First-principles data

hexagonal Pd6Ba2P3 (P-62m) by r2SCAN -> states at the Fermi level 0.25 per eV per atom
monoclinic CuPt2Ca2 (C2/c) by r2SCAN -> states at the Fermi level 0.32 per eV per atom
orthorhombic BiNiTi (Pmma) by r2SCAN+rVV10 -> states at the Fermi level 0.57 per eV per atom
LaCeGe4 (I-4m2) by r2SCAN -> states at the Fermi level 0.44 per eV per atom